First-principles data

We ran r2SCAN+rVV10 on an isolated Bi adatom at a close-packed step edge of V(110) (remark: this method missed its lab check on barriers; the search for paths was incomplete; the adatom is metastable, as it's lower once it enters or rearranges the surface) and found that its terrace migration energy for hopping, upper terrace is 0.251 eV, its hopping activation energy along the base of the step is 0.382 eV, its E_hop for descent over the step (from the upper edge) is 1.072 eV, its Ehrlich-Schwoebel (ES) barrier, hopping mechanism, as descent saddle minus terrace saddle is 0.997 eV, its energy barrier for an adatom at the upper step edge to descend by exchange with a step-edge atom is 0.256 eV and its Ehrlich–Schwoebel barrier for exchange (step-descent saddle energy minus terrace saddle energy) is 0.181 eV.

When HfO2 (polar orthorhombic Pca2₁) doped with Tb on 6.25% of the cation sublattice and charge-balanced by vacancies on 1.56% of O sites (stress-free, Hf30Tb2O63 SQS supercell, one configuration) is calculated with DFT-PBEsol (remark: not checked against measurements), the a is 5.245 angstrom, the b lattice parameter is 5.035 angstrom and the unit-cell dimension along the c axis is 5.072 angstrom.